First-principles data

Compound; Space group; Theory; Volume per atom [Å3/atom]
Ag2Pt5Cu; I4/mmm, No. 139; r2SCAN+SOC; 15.3